| compound | symmetry | case | functional | remark | CQ(¹¹⁵In) [MHz] | N↑ − N↓ in the atom's Voronoi cell [electrons] |
|---|---|---|---|---|---|---|
| bixbyite In2O3 | Ia-3 | Be on In's site, charge +1, spin 1, on the In site with 6 O at a mean 2.19 Å, about C1 symmetry, nucleus: In with 6 O at 2.11 to 2.20 Å, 2.17 Å from the atom with the most spin | PBEsol on HSE06 geometries | a lower, rearranged state exists | -128 | -0.007 |